Calculated properties

- gas-phase conversion of BF(CH3)2 to BF2CH3 via protonolysis by HF with release of CH4: PW6B95-D3(BJ)//ωB97X-D3(BJ) (remark: the same calculation in ωB97M-V missed its lab check on activation energies) activation enthalpy at 298 K relative to the separated reactants on the singlet surface 86.5 kJ mol⁻¹
- the gas-phase protolysis SiH(N(CH3)2)3 + CH3OH → Si(N(CH3)2)3(OCH3) + H2: PW6B95-D3(BJ)//ωB97X-D3(BJ) (remark: the same calculation in ωB97M-V missed its lab check on activation energies) activation enthalpy at 298 K relative to the separated reactants on the singlet surface 119.9 kJ mol⁻¹
- gas-phase conversion of Rh(NH2)2F4 to Rh(NH2)3F3 via protonolysis by NH3 with release of HF: r²SCAN-D4//ωB97X-D3(BJ) (remark: the same calculation in ωB97M-V missed its lab check on activation energies) Δ‡H at 298 K (quartet path, vs. separated reactants) 47.4 kJ mol⁻¹
- gas-phase protolysis SiH3N(CH3)2 + HN(CH3)2 → SiH2(N(CH3)2)2 + H2: PBE0-D3(BJ)//ωB97X-D3(BJ) (remark: the same calculation in ωB97M-V missed its lab check on activation energies) activation enthalpy at 298 K relative to the separated reactants on the singlet surface 105.3 kJ mol⁻¹
- gas-phase conversion of HfF3I to HfF2I2 via protonolysis by HI with release of HF: PBE0-D3(BJ)//ωB97X-D3(BJ) (remark: the same calculation in ωB97M-V missed its lab check on activation energies; the saddle lies below the separated products) activation enthalpy at 298 K relative to the separated reactants on the singlet surface 24.1 kJ mol⁻¹
- vapor-phase conversion of Ni(CH2CHCH2)2 and SiCl(CH3)3 into Ni(CH2CHCH2)Cl and Si(CH2CHCH2)(CH3)3 by exchange of ligands: r²SCAN-D4//ωB97X-D3(BJ) (remark: not checked against measurements) activation enthalpy at 298 K relative to the separated reactants on the singlet surface 101.2 kJ mol⁻¹
- the gas-phase protolysis GeH4 + PH3 → GeH3PH2 + H2: PBE0-D3(BJ)//ωB97X-D3(BJ) (remark: the same calculation in ωB97M-V missed its lab check on activation energies) activation enthalpy at 298 K relative to the separated reactants on the singlet surface 226.8 kJ mol⁻¹
- gas-phase conversion of AlH2(CH3) to AlH3 via protonolysis by H2 with release of CH4: PW6B95-D3(BJ)//ωB97X-D3(BJ) (remark: the same calculation in ωB97M-V missed its lab check on activation energies) activation enthalpy at 298 K relative to the separated reactants on the singlet surface 104.2 kJ mol⁻¹